formula; symmetry; case; method; remark; result
zinc-blende ZnS; -; sulfur–zinc divacancy, most favourable atomic arrangement for each defect charge; HSE06; not checked against measurements; "thermodynamic transition level ε(0/-2) relative to the valence band maximum at a hydrostatic volumetric strain of -1.5% 2.379 eV; thermodynamic transition level ε(0/-2) relative to the valence band maximum at a hydrostatic volumetric strain of +1.5% 2.615 eV; (0/-2) transition level above the valence band maximum under -2% biaxial (001) in-plane strain, for the lowest-energy orientation 2.315 eV; (0/-2) transition level above the valence band maximum under +2% biaxial (001) in-plane strain, for the lowest-energy orientation 2.535 eV; (0/-2) charge transition level above the VBM at -1% strain under uniaxial stress along [110], most favorable defect orientation 2.419 eV; (0/-2) charge transition level above the VBM at +1% strain under uniaxial stress along [110], most favorable defect orientation 2.502 eV"
InAl3P4; P-43m; cobalt substituting for indium, ordered alloy, under the most favorable growth conditions for the defect, Δμ_Co = -0.53 eV and Δμ_In = -0.24 eV relative to the elemental phases; r²SCAN with HSE06 band edges; not checked against measurements; "defect formation energy of the +2 charge state for EF at the valence band edge 1.76 eV; defect formation energy of the +1 charge state for EF at the valence band edge 1.69 eV; defect formation energy of the 0 charge state for EF at the valence band edge 2.07 eV; defect formation energy of the -1 charge state for EF at the valence band edge 2.74 eV; defect formation energy of the -2 charge state for EF at the valence band edge 5.25 eV; formation energy (EF = Eg/2) 1.54 eV"
zinc-blende InP; -; complex of carbon substituting for phosphorus and phosphorus on the indium site, charge 0, spin 1/2, about Cs symmetry, nucleus: In with 1 C at 2.32 Å and 3 P at 2.58 to 2.61 Å, 5.98 Å from the atom with the most spin; DD-PBE0 on HSE06 geometries; -; Voronoi atomic spin population ρ 0.025 electrons
a single Mo adatom at a close-packed step of Nb(110); -; -; r²SCAN+rVV10; "this method missed its lab check on metal adatoms; the adatom is metastable, as it's lower once it enters or rearranges the surface; the slab's magnetism may be an artefact"; energy change on adsorbing a free atom at the step's foot (negative if bound) -5.261 eV
zinc-blende GaP; F-43m; platinum substituting for gallium, charge +1, spin 1, about Cs symmetry, nucleus: P with 4 Ga at 2.36 to 2.37 Å, 5.93 Å from the atom with the most spin, mean of 3 alike; HSE06; "the ground state is unsure; the isotropic part lacks core polarization"; "weakest principal phosphorus-31 hyperfine coupling 15.4 MHz; intermediate-magnitude principal value of the ³¹P hyperfine tensor 15.7 MHz; ³¹P principal hyperfine coupling constant (largest in magnitude) 29.7 MHz"
gas-phase formation of MoO2(CH3CH2O)Br and HBr from MoO2Br2 and CH3CH2OH by protonolysis; -; -; ωB97M-V//ωB97X-D3(BJ); this method missed its lab check on activation energies; ΔH‡(298 K) relative to separated reactants on the singlet surface 26.2 kJ/mol
amorphous In-Ga-Zn oxide (In:Ga:Zn = 2:1:3); -; "O atom (bonded to 2 In and 2 Zn; 3.33 Å from the defect) at an O vacancy holding one H (charge -1; as H on metal; the missing O was bonded to 2 In and 2 Zn; nearest metals Zn at 1.8 Å, Zn at 1.9 Å, In at 2.4 Å, In at 3.1 Å and Zn at 3.5 Å)"; r2SCAN; "such values missed their lab check; a learned potential made the glass; the structure isn't a minimum in HSE06; it may ionize in a larger cell; metals trap two of the electrons, and in HSE06 such forms are almost never as stable as charge +1"; "nuclear quadrupole coupling constant C_Q of ¹⁷O 3.57 MHz; ηQ 0.70"
a single Ag adatom on Cu(110); -; -; RPBE; the same calculation in r2SCAN+rVV10 missed its lab check on metal adatoms; adatom adsorption energy E_ads (gas-phase atom as zero, negative if bound) -2.074 eV
WBr5 + CH3CH(CH3)OH → W(CH3CH(CH3)O)Br4 + HBr (protonolysis, gas phase); -; -; PW6B95-D3(BJ)//ωB97X-D3(BJ); "the same calculation in ωB97M-V missed its lab check on transition metals' reaction enthalpies; strong spin-orbit coupling is left out"; enthalpy change of the reaction at 298 K -48.6 kJ/mol
TaN; P-62m; ε structure, uniaxial tensile stress in the [2-1-10] direction; RPBE; -; "tensile stress (true) at 1% extension 4.11 GPa; tensile stress (true) at 2.5% extension 10.1 GPa; tensile stress (true) at 5% extension 19.4 GPa; tensile stress (true) at 7.5% extension 27.7 GPa; tensile stress (true) at 10% extension 35.1 GPa; tensile stress (true) at 12.5% extension 41.4 GPa"
adsorbed layer of Al(CH3) on Al-terminated Ni2Al3(10-11); -; slab cell with a surface area of 1.21 nm²; RPBE//rev-vdW-DF2; not checked against measurements; "average formation energy per adsorbate at a coverage of 0.8 nm⁻², relative to bulk Al and gas-phase CH4 and H2 0.11 eV; average formation energy per adsorbate at a coverage of 4.1 nm⁻², relative to bulk Al and gas-phase CH4 and H2 0.21 eV; average formation energy per adsorbate at a coverage of 5.8 nm⁻², relative to bulk Al and gas-phase CH4 and H2 0.24 eV; average formation energy per adsorbate at a coverage of 8.3 nm⁻², relative to bulk Al and gas-phase CH4 and H2 0.40 eV; average formation energy per adsorbate at a coverage of 9.1 nm⁻², relative to bulk Al and gas-phase CH4 and H2 0.64 eV; average formation energy per adsorbate at a coverage of 9.9 nm⁻², relative to bulk Al and gas-phase CH4 and H2 0.84 eV"
MgO; Fm-3m; N on O's site next to Ti on Mg's site, in its lowest form at each charge; HSE06; "the supercell may bias an open shell's anisotropy; not checked against measurements"; "minimum dE_f/dε over defect orientations for biaxial tensile strain in the (001) plane, q = -1, EF at the VBM -129 meV/%; maximum dE_f/dε over defect orientations for biaxial tensile strain in the (001) plane, q = -1, EF at the VBM -94 meV/%; lowest slope of formation energy vs. tensile strain among defect orientations, uniaxial stress along [110], charge -1, Fermi level at the valence band maximum -62 meV/%; maximum strain derivative of the defect formation energy over orientations, uniaxial tension along [110], charge state -1, Fermi level at the VBM -45 meV/%"
second intermediate in the aqueous cleavage of the Sn-O bond of SnF3-OSi(OH)3 (a cluster model of a silicate of Sn) by F⁻; -; "3 further explicit waters, etchant at 1 mol/L, a path on which the metal first binds the new group; at this point: with the bond whole and a new group other than water on the metal"; B3LYP-D4/C-PCM; -; Sn–O(leaving group) distance 2.199 Å
Si(OH)3–Si(SiH3)3 in an aqueous environment; -; pre-attack state, target bond denoted by the dash; ωB97M-V/SMD//B3LYP-D4; -; "Wiberg bond index of the Si–Si bond to the leaving group 0.87; intrinsic atomic orbital partial charge on the central silicon atom 1.59 e; partial charge on the leaving silicon from intrinsic atomic orbital analysis -0.30 e; E(HOMO) -9.661 eV; energy of the lowest unoccupied molecular orbital (which may be diffuse) 0.694 eV"
non-crystalline In–Ga–Zn oxide with [In]:[Ga]:[Zn] = 3:2:1; -; mean spectrum of 8 random O atoms, melt-quench model no. 6, without defects, 1 eV smearing, energy calibration from the experimental ZnO peak position; r²SCAN with half a core hole; "not checked against measurements; a learned potential made the glass"; "σ_peak (O K-edge absorption, 1st of 2 peaks) 0.86 Mb; O K-edge absorption cross section at the 2nd of 2 peaks 0.80 Mb"
amorphous oxide of Ga and Zn in the atomic ratio 2:1; -; "Zn atom (bonded to 4 O; 2.83 Å from the defect) at an O vacancy with one H 2.0 Å away (charge -1; as H on metal; the missing O was bonded to 2 Ga and 2 Zn; the metals nearest to the vacant site are Ga at 1.5 Å, Zn at 1.6 Å, Ga at 2.0 Å, Zn at 2.7 Å and Zn at 2.8 Å)"; HSE06 on r²SCAN geometries; "such values missed their lab check; a learned potential made the glass; metals trap two of the electrons"; electric quadrupole interaction constant C_Q(⁶⁷Zn) 23.3 MHz